First-principles data

trigonal Rh<sub>4</sub>IrPt<sub>7</sub> in P-3m1, No. 164; r2SCAN; states at the Fermi level: 1.65 per eV per atom
orthorhombic LaNi<sub>2</sub>In<sub>5</sub> in Immm, No. 71; r2SCAN; states at the Fermi level: 0.35 per eV per atom
NbInSb in Fddd; r2SCAN; states at the Fermi level: 0.48 per eV per atom
tetragonal Cu<sub>2</sub>AuGeS<sub>4</sub> in I-42m, No. 121; r2SCAN; states at the Fermi level: 0.69 per eV per atom
tetragonal Sc<sub>3</sub>As<sub>2</sub> in P4/m, No. 83; r2SCAN; states at the Fermi level: 0.66 per eV per atom
tetragonal ordered LaSbTe<sub>0.5</sub>S<sub>0.5</sub> in P4mm, No. 99; r2SCAN+rVV10; states at the Fermi level: 0.088 per eV per atom
orthorhombic Ba<sub>3</sub>Pd<sub>2</sub>As<sub>3</sub> in Cmcm, No. 63; r2SCAN+rVV10; states at the Fermi level: 0.27 per eV per atom
LuMn2 in Cmcm; r2SCAN; states at the Fermi level: 0.72 per eV per atom
cubic Ti<sub>6</sub>IrZn in Pm-3, No. 200; r2SCAN; states at the Fermi level: 0.75 per eV per atom
tetragonal Ca<sub>2</sub>Ag<sub>5</sub>Ga<sub>2</sub> in P4/mmm, No. 123; r2SCAN; states at the Fermi level: 0.45 per eV per atom
rhombohedral Zr<sub>4</sub>Ir<sub>3</sub> in R-3m, No. 166; r2SCAN; states at the Fermi level: 0.54 per eV per atom
Mg3Pd4Al2 in P-3m1; r2SCAN; states at the Fermi level: 0.35 per eV per atom
monoclinic NiSiSb in P2<sub>1</sub>/c, No. 14; r2SCAN; states at the Fermi level: 0.11 per eV per atom
rhombohedral Y<sub>8</sub>SiBi<sub>3</sub>Te<sub>4</sub> in R-3m, No. 166; r2SCAN+rVV10; states at the Fermi level: 0.39 per eV per atom
tetragonal Sc<sub>4</sub>Pd<sub>5</sub>Cu in P4/mmm, No. 123; r2SCAN; states at the Fermi level: 0.56 per eV per atom
trigonal BaYbZn<sub>2</sub>Sn<sub>2</sub> in P-3m1, No. 164; r2SCAN; states at the Fermi level: 0.32 per eV per atom